First-principles data

When K3TiV2O8 (C2/m) is calculated with HSE, the calculated least direct gap is 1.60 eV.
We ran GW (G0W0@HSE06) on Ag4TeO5 (C2/c) and found that its calculated least direct gap is 1.67 eV.